First-principles data

Calculations on N on O's site next to a vacancy of O in α-quartz GeO2 (P3121) with hybrid DFT (HSE06) (remark: N_O–v_O(+1) has rearranged away from the named sites; N_O–v_O(0) has rearranged away from the named sites) yield a transition level above valence band (+1/0) of 3.39 eV and a transition level below conduction band (+1/0) of 2.08 eV.
Calculations on Cl(F) in rhombohedral ZnPdF6 (R-3) with r²SCAN with HSE06 band edges yield a transition level above valence band (+1/0) of 1.25 eV and a transition level below conduction band (+1/0) of 2.62 eV.
Calculations on Se(P) in beta-cadmium diphosphide (on the 8b lattice site at 0.02, 0.02, 0.63) with hybrid DFT (HSE06) (remark: further charges may be stable) yield a transition level above valence band (+1/-1) of 1.63 eV and a transition level below conduction band (+1/-1) of 0.51 eV.
With hybrid DFT (HSE06), we obtain for interstitial H in AgZnPS4 (Pna21) (remark: further charges may be stable) a transition level above valence band (+1/-1) of 1.94 eV and a transition level below conduction band (+1/-1) of 1.45 eV.